Calculated properties

## amorphous InGaZnO4 with a low mass density of 5.24 g cm⁻³, O atom (of a hydroxyl; neighbours Zn at 1.97 Å (which has 4 O), Zn at 2.17 Å (4 O), In at 2.20 Å (5 O); H at 0.970 Å; 0.97 Å from the defect) at interstitial H (charge +1; as a hydroxyl; nearest metals Zn at 2.4 Å, In at 2.6 Å, Zn at 2.6 Å, Zn at 2.8 Å and In at 2.9 Å)
LAK with a full core hole on r²SCAN geometries results
remark: such values missed their lab check; a learned potential made the glass
O K-edge absorption onset shift relative to the same atom without the defect: 2.34 eV
O K-edge absorption centroid shift relative to the same atom without the defect: 0.56 eV